r2SCAN predicts that NbZrTi2As2 (Cmcm) has a formation energy of -0.9 eV/atom.
r²SCAN+D3(BJ)-ATM predicts that P substituting for N (next to 2 Nb and 4 Ti) in Ti3Nb2C2N3 (I4/mmm) (1 in 15) has a density of states within about 0.4 eV of the Fermi level of 0.370 states/eV per atom.
MS-PBEl predicts that a neutral interstitial H atom (H_i) in Hf2Ir5Pt (Pbam) (32-atom cell, μi = μi(pure element)) (remark: doubtful: it includes the strain energy of another functional's geometry) has a formation energy of 0.3 eV.
AM05 gives a Na-for-Ta substitution (NaTa) in α-tantalum hemicarbide (1 out of 18) (remark: doubtful: it includes the strain energy of another functional's geometry) a substitution energy of 4.8 eV.
SG4 predicts that Sc6S2Se (C2/m) has a computed band gap of 0.0 eV.
HSE06 gives Sr6Co2C6P5N (Pm) a formation energy of -0.2 eV/atom.
BEEF-vdW predicts that a sheet of Zr2PS2 (R-3m) (2 layers) has a computed band gap of 0.0 eV.
vdW-DF3-opt1 gives ordered PdSe0.25S1.75 (P3m1) a density of states within about 0.4 eV of the Fermi level of 0.350 states/eV per atom.